Calculated properties

Compound; Space group; System; Method; Remark; Result
w-AlN; -; Pd_i, dopant-favourable growth limit, μ_Pd − μ_Pd(elemental) = -0.13 eV; r2SCAN with HSE06 band edges; "a lower state may be missing; not checked against measurements"; "defect formation energy of the +1 charge state for EF at the valence band edge 5.19 eV; defect formation energy of the 0 charge state for EF at the valence band edge 7.11 eV; defect formation energy of the -1 charge state for EF at the valence band edge 12.79 eV; defect formation energy of the -2 charge state for EF at the valence band edge 18.25 eV; defect formation enthalpy with the Fermi energy at midgap 7.11 eV"
2H-MoTe2; P63/mmc; As_Mo, growth conditions chosen to minimise the dopant's formation energy, chemical potentials of -0.01 eV (As) and -0.92 eV (Mo) referenced to the elements; r2SCAN+rVV10 with HSE06 band edges; not checked against measurements; "defect formation energy of the +1 charge state for EF at the valence band edge 1.94 eV; defect formation energy of the 0 charge state for EF at the valence band edge 2.23 eV; defect formation energy of the -1 charge state for EF at the valence band edge 2.90 eV; defect formation energy of the -2 charge state for EF at the valence band edge 3.99 eV; defect formation energy of the -3 charge state for EF at the valence band edge 5.44 eV; defect formation enthalpy with the Fermi energy at midgap 2.23 eV"
zinc-blende GaAs; F-43m; vanadium incorporated on the gallium sublattice, growth conditions chosen to minimise the dopant's formation energy, chemical potentials of -1.33 eV (V) and -0.9 eV (Ga) referenced to the elements; r2SCAN with HSE06 band edges; not checked against measurements; "defect formation energy of the 0 charge state for EF at the valence band edge 1.19 eV; defect formation energy of the -1 charge state for EF at the valence band edge 2.52 eV; defect formation enthalpy with the Fermi energy at midgap 1.19 eV"
bixbyite In2O3; -; Ti_i, dopant-favourable growth limit, μ_Ti − μ_Ti(elemental) = -3.86 eV; r2SCAN with HSE06 band edges; "a lower state may be missing; an unsure finite-size correction; not checked against measurements"; "defect formation energy of the +4 charge state for EF at the valence band edge -6.43 eV; defect formation enthalpy with the Fermi energy at midgap -1.22 eV"
4H-SiC; -; Ge_Si, substitutional 2b site bonded to 4 C, mean bond length at the site 1.89 Å, chemical-potential limit that minimises the formation energy, μ_Ge − μ_Ge(elemental) = 0 eV, μ_Si − μ_Si(elemental) = -0.59 eV; r2SCAN with HSE06 band edges; not checked against measurements; "defect formation energy of the 0 charge state for EF at the valence band edge 0.80 eV; defect formation enthalpy with the Fermi energy at midgap 0.80 eV"
α-GeSe; Pnma; Na on Ge's site, in the growth that favours it most, with chemical potentials relative to the elements of -2.1 eV for Na and 0 eV for Ge; r2SCAN+rVV10 with HSE06 band edges; not checked against measurements; "defect formation energy of the -1 charge state for EF at the valence band edge 1.01 eV; defect formation enthalpy with the Fermi energy at midgap 0.33 eV"
cubic Y2O3; Ia-3; Au on Y's site, on the 24d site with 6 O neighbours at a mean 2.28 Å, in the growth that favours it most, with chemical potentials relative to the elements of 0 eV for Au and -8.04 eV for Y; r2SCAN with HSE06 band edges + a polaron self-interaction correction; not checked against measurements; defect formation energy of the +1 charge state for EF at the valence band edge 0.91 eV
α-Al2O3; -; Cr_i, dopant-favourable growth limit, μ_Cr − μ_Cr(elemental) = 0 eV; r2SCAN with HSE06 band edges; "a lower state may be missing; the guest may have taken a host atom's site; an unsure finite-size correction; not checked against measurements"; "defect formation energy of the +4 charge state for EF at the valence band edge -7.79 eV; defect formation energy of the +3 charge state for EF at the valence band edge -6.93 eV"
2H-MoS2; -; Li_i, dopant-favourable growth limit, μ_Li − μ_Li(elemental) = -1.65 eV; r2SCAN+rVV10 with HSE06 band edges + a hydrogenic model with r2SCAN's band mass; "a lower state may be missing; not checked against measurements"; defect formation energy of the 0 charge state for EF at the valence band edge 1.10 eV
2H-MoSe2; P63/mmc; C on Mo's site, in the growth that favours it most, with chemical potentials relative to the elements of 0 eV for C and -2.27 eV for Mo; r2SCAN+rVV10 with HSE06 band edges; not checked against measurements; "defect formation energy of the +1 charge state for EF at the valence band edge 4.96 eV; defect formation energy of the 0 charge state for EF at the valence band edge 5.21 eV; defect formation energy of the -1 charge state for EF at the valence band edge 5.70 eV; defect formation energy of the -2 charge state for EF at the valence band edge 6.82 eV; defect formation enthalpy with the Fermi energy at midgap 5.00 eV"
Al7 B1 N8; Cm; Zr_B, ordered alloy, under the most favorable growth conditions for the defect, Δμ_Zr = -1.84 eV and Δμ_B = -0.68 eV relative to the elemental phases; r2SCAN with HSE06 band edges; "the host itself is unstable; the chemical potentials are unsure; not converged with the cell's size; the defect may not keep this charge in a larger cell; not checked against measurements"; "defect formation energy of the -2 charge state for EF at the valence band edge 10.70 eV; defect formation energy of the -3 charge state for EF at the valence band edge 16.15 eV"
3R-InSe; -; Cl_i, dopant-favourable growth limit, μ_Cl − μ_Cl(elemental) = -1.82 eV; r2SCAN+rVV10 with HSE06 band edges; "a lower state may be missing; not converged with the cell's size; not checked against measurements"; "defect formation energy of the +1 charge state for EF at the valence band edge 0.02 eV; defect formation energy of the -1 charge state for EF at the valence band edge 2.03 eV; defect formation enthalpy with the Fermi energy at midgap 0.59 eV"
wurtzite GaN; P63mc; interstitial Pd, in the growth that favours it most, with chemical potentials relative to the elements of -1.05 eV for Pd; r2SCAN with HSE06 band edges; "a lower state may be missing; not checked against measurements"; "defect formation energy of the +2 charge state for EF at the valence band edge 5.25 eV; defect formation energy of the +1 charge state for EF at the valence band edge 6.07 eV; defect formation energy of the 0 charge state for EF at the valence band edge 7.27 eV; defect formation enthalpy with the Fermi energy at midgap 7.27 eV"
ZB InP; -; Mo_In, growth conditions chosen to minimise the dopant's formation energy, chemical potentials of -0.74 eV (Mo) and 0 eV (In) referenced to the elements; r2SCAN+rVV10 with HSE06 band edges; "not converged with the cell's size; not checked against measurements"; defect formation energy of the +2 charge state for EF at the valence band edge 1.99 eV
sinoite (Si2ON2); -; Se_O, growth conditions chosen to minimise the dopant's formation energy, chemical potentials of -0.77 eV (Se) and -4.66 eV (O) referenced to the elements; r2SCAN with HSE06 band edges; "not converged with the cell's size; an unsure finite-size correction; not checked against measurements"; defect formation energy of the +2 charge state for EF at the valence band edge 0.32 eV
cubic Sc2O3; Ia-3; P_i, chemical potentials referenced to the elemental phases; HSE; "a lower state may be missing; the guest may have taken a host atom's site; not checked against measurements"; defect formation energy of the -3 charge state for EF at the valence band edge 18.86 eV
rutile GeO2; P42/mnm; Cl_i, dopant-favourable growth limit, μ_Cl − μ_Cl(elemental) = -1.2 eV; r2SCAN with HSE06 band edges; "a lower state may be missing; an unsure finite-size correction; not checked against measurements"; defect formation energy of the +3 charge state for EF at the valence band edge 4.95 eV
zinc-blende ZnSe; F-43m; interstitial Ta, in the growth that favours it most, with chemical potentials relative to the elements of -0.06 eV for Ta; r2SCAN with HSE06 band edges; "a lower state may be missing; an unsure finite-size correction; not checked against measurements"; "defect formation energy of the +5 charge state for EF at the valence band edge 0.96 eV; defect formation energy of the +4 charge state for EF at the valence band edge 0.93 eV; defect formation energy of the +3 charge state for EF at the valence band edge 0.84 eV"
ordered PbZr0.5Ti0.5O3; R3m; Mo_Pb, Wyckoff site 3a, coordination number 9 with O ligands, mean distance 2.77 Å, optimal growth conditions for this dopant, elemental-referenced chemical potentials -1.9 eV (Mo) and 0 eV (Pb); r2SCAN with HSE06 band edges; "a lower state may be missing; not checked against measurements"; "defect formation energy of the +4 charge state for EF at the valence band edge -5.31 eV; defect formation energy of the +3 charge state for EF at the valence band edge -3.46 eV; defect formation energy of the +2 charge state for EF at the valence band edge -1.36 eV; defect formation energy of the +1 charge state for EF at the valence band edge 1.07 eV; defect formation energy of the 0 charge state for EF at the valence band edge 4.28 eV; defect formation energy of the -1 charge state for EF at the valence band edge 7.06 eV"
O2 Zr1; Pca21; Be_Zr, growth conditions chosen to minimise the dopant's formation energy, chemical potentials of -4.85 eV (Be) and -8.99 eV (Zr) referenced to the elements; r2SCAN with HSE06 band edges; not checked against measurements; "defect formation energy of the 0 charge state for EF at the valence band edge 4.07 eV; defect formation energy of the -1 charge state for EF at the valence band edge 6.00 eV; defect formation energy of the -2 charge state for EF at the valence band edge 7.08 eV; defect formation enthalpy with the Fermi energy at midgap 1.58 eV"
β-MoSi2; P6222; Ti_i, dopant-favourable growth limit, μ_Ti − μ_Ti(elemental) = -1.24 eV; r2SCAN with HSE06 band edges; "an unsure finite-size correction; a lower state may be missing; the defect may not keep this charge in a larger cell; not checked against measurements"; defect formation energy of the +3 charge state for EF at the valence band edge 8.42 eV
zircon-type HfSiO4; -; Ta_Hf, growth conditions chosen to minimise the dopant's formation energy, chemical potentials of -0.56 eV (Ta) and -3.44 eV (Hf) referenced to the elements; r2SCAN with HSE06 band edges; not checked against measurements; "defect formation energy of the +1 charge state for EF at the valence band edge -3.79 eV; defect formation energy of the 0 charge state for EF at the valence band edge 1.03 eV; defect formation energy of the -1 charge state for EF at the valence band edge 7.35 eV; defect formation enthalpy with the Fermi energy at midgap -0.16 eV"
ordered Hf0.5Zr0.5O2; Cmmm; B_Zr, growth conditions Δμ_B = 0 eV and Δμ_Zr = 0 eV, measured from the elemental solids or gases; r2SCAN with HSE06 band edges; not checked against measurements; "defect formation energy of the +3 charge state for EF at the valence band edge 4.94 eV; defect formation energy of the +2 charge state for EF at the valence band edge 6.25 eV; defect formation energy of the -1 charge state for EF at the valence band edge 8.64 eV; defect formation enthalpy with the Fermi energy at midgap 5.99 eV"
wurtzite CdSe; P63mc; B on Se's site, in the growth that favours it most, with chemical potentials relative to the elements of 0 eV for B and -1.45 eV for Se; r2SCAN+rVV10 with HSE06 band edges; not checked against measurements; "defect formation energy of the +3 charge state for EF at the valence band edge 1.90 eV; defect formation energy of the +2 charge state for EF at the valence band edge 2.83 eV; defect formation energy of the +1 charge state for EF at the valence band edge 3.63 eV; defect formation energy of the 0 charge state for EF at the valence band edge 4.29 eV; defect formation energy of the -1 charge state for EF at the valence band edge 5.33 eV; defect formation energy of the -2 charge state for EF at the valence band edge 7.12 eV"